We ran r²SCAN on Ge substituting for Mn in YMn3Al4O12 (Im-3) (1 in 6) (remark: not the ground state) and found that its cell parameter a is 7.181 Å, its ⟨dNN⟩ (dopant site, 4-fold coordination) is 1.924 Å and its ΔV_atom/V_atom is 0.594 %. We ran r²SCAN on Ga_Ge (q = 0) in Sc3RuGa3Ge2 (P31m, no. 157) (54 atoms per supercell) and found that its N(E) within ~0.4 eV of EF is 0.284 states/eV per atom.